Crystal  System  Functional  Remark  Stable defect charge at EF − EV = 0, with EV that of Si [e]  Stable charge state with the Fermi level at the conduction band minimum of Si [e]
O vacancy near the interface of HfO2/SiO2 on the (001) surface of Si  1.1 Å from interface 2 (first SiO2/HfO2 interface), on the a-HfO2 side, 3 Hf in the site's coordination shell  HSE06  one site in one model; shallow levels aren't counted; a lower structure may be missing  2  0.00
threefold-coordinated Si atom with one dangling bond and three O neighbours, near the interface between SiO2 and Si(001)  3.1 angstroms inside the SiO2 (amorphous) from interface 1  HSE06  one site in one model; shallow levels aren't counted  1  0.00
interstitial hydrogen near the Si4O5N2/Si(001) heterointerface  4.3 Å from interface 1 in a-Si4O5N2, bonded to 1 N for q = +1 and to 1 Si for q = -1  r2SCAN  one site in one model; shallow levels aren't counted  1  -1